First-principles data

We ran r²SCAN on VNaP2S6 in Fdd2, no. 43 and found that its density is 2.29 g/cm3, its energy above the lowest-energy combination of other phases is 18 meV atom⁻¹ and its E_coh per atom is 3.77 eV/atom.
We ran r²SCAN on Cu2TlLiS2 in P4/nmm, no. 129 and found that its density is 6.20 g/cm3, its energy above the lowest-energy combination of other phases is 36 meV atom⁻¹ and its E_coh per atom is 3.47 eV/atom.
When Ni2BaGeP in Cmcm, no. 63 (nonmagnetic calculation) is calculated with r²SCAN+rVV10, the density is 6.20 g/cm3, the E_coh per atom is 4.64 eV/atom and the DOS(EF) is 0.701 per eV per atom.
We ran r²SCAN on B2 TlNd and found that its density is 9.86 g/cm3, its energy above the lowest-energy combination of other phases is -17 meV atom⁻¹ and its DOS(EF) is 0.61 per eV per atom.